DFT results

When La₂B₃C₅ [Amm2] is calculated with DFT-PBE, the volume per atom is 11 Å³/atom.
We ran r²SCAN+U on Cs₂TaVBr₆ [P3̄m1] and found that its volume per atom is 32 Å³/atom.